crystal  space group  system  theory  calculated bandgap energy [eV]  experimental value
RuPdNi2Ge2  P4mm  -  DFT-HSE06  0.00  -
Pd5Ag3  Cmmm  -  DFT-HSE06  0.00  -
ZrS3  No. 11  [010] axis strained by +3%, remaining dimensions unchanged  HSE06+D3(BJ)  2.10  unstrained ZrS3 (ZrSe3 type, P21/m): optical gap = 2.08 eV (single crystal, indirect exciton gap, E perpendicular to b, optical absorption)
GaAl4P2As3  No. 119  uniaxially strained by +0.75% along [110]  HISS  2.42  -